{"formula": "O7Sn2Ta2", "sg": "C2/m, no. 12", "case": "(001) in-plane biaxial strain of +3%, no out-of-plane cell relaxation", "xc": "r2SCAN meta-GGA", "mean electron effective mass [electron masses]": 1.02}
{"formula": "Co3Ni", "sg": "R-3m", "case": "+1.5% biaxial strain in the (0001) plane", "xc": "DFT (PBEsol)", "density of states within about 0.2 eV of the Fermi level [states/eV per atom]": 1.113, "mean Fermi velocity [10⁵ m/s]": 2.979, "spin polarisation near the Fermi level [%]": -72.69, "largest spin moment on one atom [μB]": 1.741, "energy relative to the unstrained cell [meV/atom]": 6.567, "mean in-plane stress, positive in tension [GPa]": 7.356}
{"formula": "Hf4LaO14Y3", "sg": "R-3m, no. 166", "case": "(0001) in-plane biaxial strain of -1.5%, no out-of-plane cell relaxation", "xc": "r2SCAN meta-GGA", "mean in-plane stress, positive in tension [GPa]": -7.176}
{"formula": "CuSb3Ta2", "sg": "P-4m2, no. 115", "xc": "SOGGA", "lowest optical phonon at the zone centre (negative if imaginary) [cm⁻¹]": 86.99}
{"formula": "BiISr2", "sg": "Imma, no. 74", "xc": "r2SCAN meta-GGA", "density [g/cm³]": 5.238, "mean distance to the nearest neighbour [Å]": 3.342, "lattice constant a [Å]": 9.707, "lattice constant b [Å]": 13.85, "lattice constant c [Å]": 9.641}
{"formula": "Ag2O4U", "sg": "Cmmm, no. 65", "xc": "r2SCAN+D4", "remark": "doubtful", "mean electronic relative permittivity": 5.029, "long-wavelength refractive index (mean over directions)": 2.243}
{"formula": "Pd2Ti", "sg": "I4/mmm, no. 139", "case": "under uniaxial strain of +3% in the [100] direction, other dimensions fixed", "xc": "r2SCAN meta-GGA", "density of states within about 0.2 eV of the Fermi level [states/eV per atom]": 0.628, "mean Fermi velocity [10⁵ m/s]": 3.415, "energy relative to the unstrained cell [meV/atom]": 6.265, "uniaxial stress, positive in tension [GPa]": 4.958}
{"formula": "Se3Sr2", "sg": "P-1, no. 2", "xc": "HSE06 hybrid DFT", "mean electron effective mass [electron masses]": 0.33}